Task: estimate the r²SCAN result for SrCa3Zr16C12N8 (R-3m).
Answer: ρ$_{calc}$ 6.01 g/cm3, energy relative to the most stable decomposition products 35 meV atom⁻¹ and electronic density of states at the Fermi level N(E$_F$) 0.11 per eV per atom

Task: estimate the r2SCAN+rVV10 result for LiVO$_2$(OH)$_2$ (C2, no. 5).
Answer: ρ$_{calc}$ 2.37 g/cm3, energy relative to the most stable decomposition products 75 meV atom⁻¹ and cohesive energy 4.76 eV per atom

Task: estimate the PBEsol result for WFe$_2$Be$_3$ (P6/mmm, no. 191).
Answer: ρ$_{calc}$ 8.98 g/cm3, energy relative to the most stable decomposition products 177 meV atom⁻¹ and electronic density of states at the Fermi level N(E$_F$) 0.64 per eV per atom

Task: estimate the r2SCAN+U result for orthorhombic YFeO3 (Pnma).
Answer: ρ$_{calc}$ 5.67 g/cm3 and energy relative to the most stable decomposition products -12 meV atom⁻¹
Measurements on YFeO3 (Pnma) find a density of 5.667 g/cm³ (perovskite, from unit-cell volume).

Q: What does r2SCAN+rVV10 give for RaCd$_2$As$_2$ (Pnma, no. 62)?
A: The ρ$_{calc}$ is 7.21 g/cm3, the energy relative to the most stable decomposition products is -86 meV atom⁻¹ and the cohesive energy is 2.83 eV per atom.

Q: What does r²SCAN give for RbNa$_3$Lu$_4$Hf$_2$O$_{12}$ (C2/m, no. 12)?
A: The ρ$_{calc}$ is 6.72 g/cm3, the energy relative to the most stable decomposition products is 58 meV atom⁻¹ and the cohesive energy is 6.33 eV per atom.

Q: What does r²SCAN give for Zr2TlO (P-3m1)?
A: The ρ$_{calc}$ is 9.22 g/cm3, the energy relative to the most stable decomposition products is 228 meV atom⁻¹, the cohesive energy is 5.37 eV per atom and the electronic density of states at the Fermi level N(E$_F$) is 0.51 per eV per atom.

Q: What does r2SCAN+U give for K$_2$CoCr$_4$O$_{14}$·2H$_2$O (P$\bar{1}$, no. 2)?
A: The ρ$_{calc}$ is 2.78 g/cm3 and the energy relative to the most stable decomposition products is 2 meV atom⁻¹.

Q: What does r2SCAN+U+rVV10 give for aluminium molybdate (Ia$\bar{3}$d, no. 230)?
A: The ρ$_{calc}$ is 3.77 g/cm3 and the energy relative to the most stable decomposition products is 77 meV atom⁻¹.

Task: estimate the r²SCAN result for CaRhO3 (R-3).
Answer: ρ$_{calc}$ 5.11 g/cm3, energy relative to the most stable decomposition products 85 meV atom⁻¹, cohesive energy 5.04 eV per atom and electronic density of states at the Fermi level N(E$_F$) 0.08 per eV per atom

Task: estimate the HSEsol result for Cu11Hg6CdSn5BTe24 (P1).
Answer: ρ$_{calc}$ 6.81 g/cm3

Task: estimate the HSE06 result for Al$_{15}$Ti$_8$O$_{36}$(AsO$_4$) (Pm, no. 6).
Answer: ρ$_{calc}$ 3.79 g/cm3

Q: What does r²SCAN give for Hf$_7$Pd$_{35}$Te$_{12}$ (I4/mmm, no. 139)?
A: The ρ$_{calc}$ is 10.19 g/cm3, the energy relative to the most stable decomposition products is 15 meV atom⁻¹, the cohesive energy is 4.63 eV per atom and the electronic density of states at the Fermi level N(E$_F$) is 0.34 per eV per atom.

Task: estimate the r²SCAN result for AlB2-type zirconium boride.
Answer: ρ$_{calc}$ 6.07 g/cm3, energy relative to the most stable decomposition products -279 meV atom⁻¹, cohesive energy 7.09 eV per atom and electronic density of states at the Fermi level N(E$_F$) 0.09 per eV per atom
In the lab, it shows a density of 6.08 g/cm³ and a cohesive energy of 484.15 kcal/mol (derived from the formation enthalpy).

Q: What does r²SCAN give for LiTi$_3$CN$_3$ (Pmmm, no. 47)?
A: The ρ$_{calc}$ is 4.49 g/cm3, the cohesive energy is 6.12 eV per atom and the electronic density of states at the Fermi level N(E$_F$) is 0.073 per eV per atom.

Q: What does r²SCAN give for CaTb3Y12N16 (P4/mmm)?
A: The ρ$_{calc}$ is 6.30 g/cm3, the energy relative to the most stable decomposition products is 69 meV atom⁻¹ and the electronic density of states at the Fermi level N(E$_F$) is 0.15 per eV per atom.

Task: estimate the r²SCAN result for Nb$_2$AlSiAs$_2$ (P$\bar{4}$m2, no. 115).
Answer: ρ$_{calc}$ 6.45 g/cm3, energy relative to the most stable decomposition products 130 meV atom⁻¹, cohesive energy 5.04 eV per atom and electronic density of states at the Fermi level N(E$_F$) 0.36 per eV per atom

Task: estimate the r²SCAN result for Sc$_4$Hf$_2$N$_5$ (C2/m, no. 12).
Answer: ρ$_{calc}$ 7.28 g/cm3, energy relative to the most stable decomposition products 41 meV atom⁻¹, cohesive energy 6.75 eV per atom and electronic density of states at the Fermi level N(E$_F$) 0.30 per eV per atom

Task: estimate the r2SCAN+rVV10 result for AgBi2Te4 (C2/m).
Answer: ρ$_{calc}$ 7.78 g/cm3, cohesive energy 2.77 eV per atom and electronic density of states at the Fermi level N(E$_F$) 0.442 per eV per atom

Q: What does r²SCAN give for La$_3$CmW$_6$O$_{24}$ (P1, no. 1)?
A: The ρ$_{calc}$ is 7.00 g/cm3, the energy relative to the most stable decomposition products is 1 meV atom⁻¹ and the cohesive energy is 6.71 eV per atom.

Q: What does r2SCAN+rVV10 give for Al$_2$SbAs (Pmm2, no. 25)?
A: The ρ$_{calc}$ is 4.03 g/cm3, the energy relative to the most stable decomposition products is 32 meV atom⁻¹ and the cohesive energy is 3.73 eV per atom.

Task: estimate the r2SCAN+rVV10 result for Pb$_{18}$Ti$_5$WO$_{36}$ (Cm, no. 8) (spin-unpolarized).
Answer: ρ$_{calc}$ 8.36 g/cm3 and cohesive energy 4.93 eV per atom

Q: What does r²SCAN give for Sc$_2$Si$_2$Te$_3$Se$_3$ (P1, no. 1)?
A: The ρ$_{calc}$ is 4.36 g/cm3, the energy relative to the most stable decomposition products is 44 meV atom⁻¹ and the cohesive energy is 4.18 eV per atom.

Task: estimate the HSE06 result for MgPd2Zn2 (P-3m1).
Answer: ρ$_{calc}$ 7.19 g/cm3 and energy relative to the most stable decomposition products 129 meV atom⁻¹